Simulation summary

According to r2SCAN meta-GGA, a neutral Ni vacancy in Pt4NiAu [P4/mmm] (24-atom cell, from the pure elements) (remark: doubtful) has a formation energy of 1.40 eV.
At the GAM level, a neutral I vacancy in Rb2TeBr4I2 [I4/m] (36-atom cell, from the pure elements) (remark: doubtful: it includes the strain energy of another functional's geometry) shows a formation energy of 1.10 eV.
At the AM05 level, the point defect V$_\text{Ni}^{×}$ (next to 6 Ir and 6 Ni) in Ir$_{4}$Ni$_{5}$ [I4/mmm] (Ni-rich limit, 27-atom supercell) (remark: doubtful: it includes the strain energy of another functional's geometry) shows a formation energy of 1.89 eV.
According to HSE06 hybrid DFT, a neutral Mo vacancy in CaMo2O4 [Cmcm] (42-atom cell, from the pure elements) (remark: doubtful: it includes the strain energy of another functional's geometry) has a formation energy of -1.43 eV.
According to DFT-LDA, the point defect H$_\text{i}^{×}$ in K$_{2}$Zn$_{3}$O$_{4}$ [C2/c] (relative to the pure elements, supercell of 36 atoms) (remark: doubtful: it includes the strain energy of another functional's geometry) has a formation energy of 0.60 eV.
At the r²SCAN+SOC level, the point defect V$_\text{Ag}^{×}$ (site 1 of 3) in Ba$_{6}$Ag$_{5}$Ga [C2/m] (relative to the pure elements, supercell of 24 atoms) (remark: doubtful: it includes the strain energy of another functional's geometry) shows a formation energy of 0.43 eV.
At the DFT (PBEsol) level, the point defect V$_\text{Ni}^{×}$ (9-fold site) in Pt$_{3}$Ni$_{3}$Ge$_{4}$ [Amm2] (relative to the pure elements, supercell of 30 atoms) shows a formation energy of 0.91 eV.
According to r2SCAN meta-GGA, the point defect V$_\text{Nb}^{×}$ in TaNb$_{4}$Ga$_{3}$ [C2/c] (relative to the pure elements, supercell of 32 atoms) has a formation energy of 3.04 eV.
At the r2SCAN meta-GGA level, a neutral As vacancy in CaCu6As2 [P4/mmm] (36-atom cell, from the pure elements) shows a formation energy of 1.29 eV.
At the r²SCAN+D4 level, the point defect V$_\text{Cu}^{×}$ (4-fold site) in Cu$_{5}$ZnO$_{8}$ [F-43m] (relative to the pure elements, supercell of 28 atoms) (remark: doubtful: it includes the strain energy of another functional's geometry) shows a formation energy of 3.33 eV.
At the HSE06 hybrid DFT level, a neutral Zn vacancy (next to 10 Zn) in SrAuZn11 [P-1] (26-atom cell, from the pure elements) (remark: doubtful: it includes the strain energy of another functional's geometry) shows a formation energy of 0.77 eV.
At the r²SCAN+SOC level, the point defect V$_\text{Hf}^{×}$ (11-fold site) in Hf$_{5}$Sb$_{3}$ [Fmmm] (Hf-rich limit, 32-atom supercell) (remark: doubtful: it includes the strain energy of another functional's geometry) shows a formation energy of 2.12 eV.
According to r2SCAN meta-GGA, the point defect V$_\text{Mn}^{×}$ (site 1 of 3) in Mn$_{5}$Al [Cmmm] (Mn-rich limit, 36-atom supercell) (remark: doubtful: it includes the strain energy of another functional's geometry) has a formation energy of 1.55 eV.
According to r2SCAN meta-GGA, a neutral Ti vacancy in TiCoPdGa [I-4m2] (32-atom cell, from the pure elements) has a formation energy of 2.52 eV.
At the r2SCAN meta-GGA level, a neutral In-on-Mg antisite (site 1 of 4) in Sr2Mg5In3 [P-4m2] (30-atom cell, from the pure elements) shows a formation energy of -0.81 eV.
According to r²SCAN+D4, the point defect In$_\text{Al}^{×}$ in InAlSe$_{3}$ [Cmc2$_{1}$] (relative to the pure elements, supercell of 30 atoms) (remark: doubtful: it includes the strain energy of another functional's geometry) has a formation energy of 0.88 eV.
According to r2SCAN meta-GGA, the point defect V$_\text{S}^{×}$ (site 3 of 3) in ordered PbS$_{0.625}$Se$_{0.125}$Te$_{0.25}$ [P2/m] (relative to the pure elements, supercell of 32 atoms) has a formation energy of 2.57 eV.
According to optPBE-vdW, the point defect Cu$_\text{Se}^{×}$ in CuMn$_{2}$InSe$_{4}$ [I-42m] (relative to the pure elements, supercell of 32 atoms) (remark: doubtful: it includes the strain energy of another functional's geometry) has a formation energy of 2.31 eV.
At the HSE06 hybrid DFT level, a neutral Ga vacancy in Sc2Co3Ga [R-3m] (24-atom cell, from the pure elements) (remark: doubtful: it includes the strain energy of another functional's geometry) shows a formation energy of -5.79 eV.
At the WC level, the point defect In$_\text{Pd}^{×}$ in HfPd$_{2}$In [P4/mmm] (relative to the pure elements, supercell of 32 atoms) (remark: doubtful: it includes the strain energy of another functional's geometry) shows a formation energy of 1.45 eV.
At the HSE06 hybrid DFT level, the point defect V$_\text{S}^{×}$ (next to 1 Cd and 3 Zn) in ordered Cd$_{0.375}$Zn$_{0.625}$S$_{0.25}$Te$_{0.75}$ [Cm] (relative to the pure elements, supercell of 32 atoms) (remark: doubtful: it includes the strain energy of another functional's geometry) shows a formation energy of 3.00 eV.
According to HSE06 hybrid DFT, the point defect Ge$_\text{i}^{×}$ in ordered Ge$_{0.125}$Si$_{0.875}$ [P2/c] (Si-rich limit, 32-atom supercell) (remark: doubtful: it includes the strain energy of another functional's geometry) has a formation energy of 3.97 eV.
According to BEEF-vdW, the point defect N$_\text{i}^{×}$ in BaAuZnIn [R3m] (relative to the pure elements, supercell of 32 atoms) (remark: doubtful: it includes the strain energy of another functional's geometry) has a formation energy of -0.29 eV.
According to SevenNet-l3i5 (machine-learned potential), the point defect Se$_\text{In}^{×}$ in a sheet of InSe$_{2}$ (In-rich limit, 24-atom supercell) has a formation energy of 2.41 eV.
According to r2SCAN meta-GGA, the point defect Zn$_\text{i}^{×}$ in CaPt$_{2}$ZnSi [P4/nmm] (relative to the pure elements, supercell of 30 atoms) has a formation energy of 1.91 eV.
According to SevenNet-0 (machine-learned potential), the point defect H$_\text{i}^{×}$ in Sn$_{2}$GeS$_{2}$Se$_{4}$ [P3m1] (relative to the pure elements, supercell of 36 atoms) (remark: doubtful: it includes the strain energy of another functional's geometry) has a formation energy of -0.15 eV.
According to HSE06 hybrid DFT, a neutral As vacancy in Al4PAsSb2 [I-4] (40-atom cell, from the pure elements) (remark: doubtful: it includes the strain energy of another functional's geometry) has a formation energy of 4.20 eV.
At the PET-OMAD-S (machine-learned potential) level, a neutral V vacancy in V2MoAu [P4/mmm] (32-atom cell, from the pure elements) shows a formation energy of 1.85 eV.
According to r2SCAN meta-GGA, a neutral Ca vacancy (next to 6 Ca and 6 Sr) in Sr2Ca4La [P3m1] (28-atom cell, from the pure elements) has a formation energy of 1.23 eV.
According to r²SCAN+D4, the point defect V$_\text{Ga}^{×}$ (site 1 of 3) in ordered Ga$_{0.75}$Al$_{0.25}$P$_{0.75}$Sb$_{0.25}$ [Pmm2] (relative to the pure elements, supercell of 32 atoms) (remark: doubtful) has a formation energy of 2.64 eV.
At the AM05 level, the point defect Se$_\text{Te}^{×}$ (site 3 of 5) in ordered ZnSe$_{0.375}$Te$_{0.625}$ [Cm] (relative to the pure elements, supercell of 32 atoms) (remark: doubtful: it includes the strain energy of another functional's geometry) shows a formation energy of -0.53 eV.
According to PET-MAD-S 1.6 (machine-learned potential), the point defect Sn$_\text{Ti}^{×}$ in ZrTi$_{2}$SnSe$_{8}$ [C2/m] (relative to the pure elements, supercell of 36 atoms) (remark: doubtful: it includes the strain energy of another functional's geometry) has a formation energy of 2.80 eV.